We ran r²SCAN on a Ga atom (neighbours O at 1.86, 1.88 and 1.89 Å; H at 1.56 Å; nearest metal Ga at 3.05 Å; 1.56 Å from the defect) at an O vacancy holding two H (charge +1; as one H on metal and a hydroxyl; the missing O was bonded to 1 In and 2 Ga; nearest metals Ga at 2.0 Å, Ga at 2.2 Å, In at 2.3 Å, Zn at 2.9 Å and Zn at 3.0 Å) in glassy InGaZnO4 (remark: not checked against measurements; a learned potential made the glass; it may ionize in a larger cell; this method's Ga and In couplings were 30 to 70% too small in two measured radicals; the isotropic part lacks core polarization; this form is never the stable one in HSE06) and found that its A_iso(⁶⁹Ga) is 149 MHz, its principal value of A(⁶⁹Ga) with the smallest magnitude is 142 MHz, its ⁶⁹Ga hyperfine coupling A_yy (intermediate-magnitude principal value) is 142 MHz and its largest-magnitude principal value of the ⁶⁹Ga hyperfine tensor is 162 MHz.